Calculations on CoAu3C6N6 (P-31m) with PBEsol+U yield a hole effective mass (harmonic mean over directions) of 0.921 m0.
With r2SCAN+D3(BJ), we obtain for GeH3Cl (Cmc21) (at 1 GPa) (remark: doubtful) a hole effective mass (harmonic mean over directions) of 1.215 m0.
With r2SCAN, we obtain for BiGaO2S (P4mm) a hole effective mass (harmonic mean over directions) of 0.731 m0, a shear modulus (VRH average) of 46.79 GPa, a Hill-averaged Young's modulus of 122.8 GPa, an elastic stiffness c11 of 188.8 GPa and an elastic stiffness c12 of 121.6 GPa.
With r2SCAN, we obtain for RbPbCl3 (R-3) a hole effective mass (harmonic mean over directions) of 3.554 m0.